DFT results

When the complex formed by Mg on the Si site and F on the O site in low quartz (silicon dioxide) (charge 0, spin 1/2, about C1 symmetry, nucleus: Si with 4 O at 1.59 to 1.67 Å, 1.67 Å from the atom with the most spin) is calculated with r2SCAN on HSE06 geometries (remark: HSE06, which gave the structure, may spread the hole too far), the net spin within the atom's Voronoi cell is -0.011 electrons.
When the complex formed by F on the C site and B on the C site in 4H-silicon carbide (4H polytype, charge +1, spin 1/2, on the quasi-cubic site of C and the quasi-cubic site of C, about C1 symmetry, nucleus: Si with 3 C at 1.89 to 1.90 Å and 1 B at 1.96 Å, 6.32 Å from the atom with the most spin) is calculated with PBEsol on HSE06 geometries (remark: this charge is never the stable one), the net spin within the atom's Voronoi cell is 0.015 electrons.
We ran DD-PBE0 on HSE06 geometries on a N vacancy in β-silicon nitride (charge +2, spin 1/2, on the N site with 3 Si at a mean 1.73 Å, about Cs symmetry, nucleus: Si with 3 N at 1.68 Å, 3.5 Å from the atom with the most spin) (remark: this charge is never the stable one) and found that its net spin within the atom's Voronoi cell is 0.194 electrons.
When a Se substitutional in silicon-I (charge +1, spin 1/2, about Td symmetry, nucleus: Si with 4 Si at 2.34 to 2.36 Å, 2.34 Å from the atom with the most spin, mean of 12 alike) is calculated with r2SCAN on HSE06 geometries, the net spin within the atom's Voronoi cell is 0.006 electrons.
We ran DD-PBE0 on HSE06 geometries on a P interstitial in zinc-blende indium(III) phosphide [F4̄3m] (charge 0, spin 1/2, about Cs symmetry, nucleus: In with 5 P at 2.53 to 2.93 Å, 2.93 Å from the atom with the most spin, mean of 2 alike) and found that its net spin within the atom's Voronoi cell is 0.016 electrons.
When an oxygen–indium divacancy in cubic indium(III) oxide (charge 0, spin 1/2, on the In site with 6 O at a mean 2.19 Å, about C1 symmetry, nucleus: In with 6 O at 2.13 to 2.25 Å, 2.25 Å from the atom with the most spin) is calculated with r2SCAN on HSE06 geometries (remark: this charge is never the stable one), the net spin within the atom's Voronoi cell is -0.007 electrons.
When C on the Al site in sapphire (aluminum oxide) (charge +3, spin 1, about C1 symmetry, nucleus: Al with 6 O at 1.83 to 1.99 Å, 1.85 Å from the atom with the most spin) is calculated with HSE06 hybrid DFT, the net spin within the atom's Voronoi cell is -0.009 electrons, the site-projected net spin of s character (PAW sphere) is -0.003 electrons, the l = 1 component of the spin population in the atom's PAW sphere is -0.005 electrons and the integrated d spin density inside the atomic PAW sphere is -0.001 electrons.
When Zr on the Hf site in monoclinic hafnia (charge -1, spin 1/2, about C1 symmetry, nucleus: Hf with 7 O at 2.03 to 2.24 Å, 3.34 Å from the atom with the most spin) is calculated with DD-PBE0 on HSE06 geometries, the net spin within the atom's Voronoi cell is 0.050 electrons.
We ran PBEsol on HSE06 geometries on the complex formed by an interstitial O atom and an interstitial H atom in zinc-blende SiGe (an ordered alloy, charge 0, spin 1/2, about Cs symmetry, nucleus: Ge with 3 Si at 2.38 to 2.39 Å and 1 O at 2.60 Å, with the most spin) (remark: this charge is never the stable one) and found that its net spin within the atom's Voronoi cell is 0.308 electrons.
When Ti on the Si site in sinoite (disilicon dinitride oxide) (charge -2, spin 1, about C1 symmetry, nucleus: Si with 1 O at 1.64 Å and 3 N at 1.64 to 1.75 Å, 3.31 Å from the atom with the most spin) is calculated with HSE06 hybrid DFT (remark: this charge is never the stable one; the ground state is unsure), the net spin within the atom's Voronoi cell is 0.014 electrons, the site-projected net spin of s character (PAW sphere) is 0.005 electrons, the l = 1 component of the spin population in the atom's PAW sphere is 0.006 electrons and the integrated d spin density inside the atomic PAW sphere is 0.002 electrons.